{"formula": "YRhCd2", "sg": "Cmcm, no. 63", "case": "neutral Y vacancy", "xc": "r2SCAN meta-GGA", "M_tot(with vacancy) − M_tot(pristine) [μB]": 0.00}